Within r2SCAN, Au<sub>Ga</sub> in GaAl<sub>3</sub>P<sub>4</sub> (space group P-43m) (an ordered alloy) is found to have a Bader charge of the Au atom (defect charge -1) of -0.18 e and a Bader charge of the Au atom (defect charge -2) of -0.25 e.